Simulation summary

| formula | space group | case | method | result |
|---|---|---|---|---|
| InP | F-43m | Ga on In's site at the P core of the 30° Shockley partial, Burgers vector 1/6⟨112⟩, line along ⟨110⟩, glide plane (111), core structure: glide set, with its core atoms paired along the line, one defect per 16.7 Å of line | r2SCAN | distance from Ga to its nearest atom (in the bulk, charge 0) 2.40 Å; Löwdin charge of Ga (in the bulk, charge 0) 0.15 e; relaxation volume (in the bulk, charge 0) -12.1 Å³ |
| Si | Fd-3m, no. 227 | Ga_i at the core of the undissociated 60° dislocation, Burgers vector 1/2⟨110⟩, line along ⟨110⟩, glide plane (111), core structure: glide set, with a 5/7 ring and its core atoms paired along the line, one defect per 15.4 Å of line | r2SCAN | distance from Ga to its nearest atom (at the core, charge +1) 2.75 Å; Löwdin charge of Ga (at the core, charge +1) 0.08 e; distance of its best site from the core's centre (charge +1) 0.9 Å; excess Voronoi volume of its best site in the clean core (charge +1) 6.6 % |